rhombohedral VCr2AlO6 [R3, no. 146] / DFT (r2SCAN) (remark: not the ground state; doubtful: it includes the strain energy of another functional's geometry) / formation energy: -2.68 eV per atom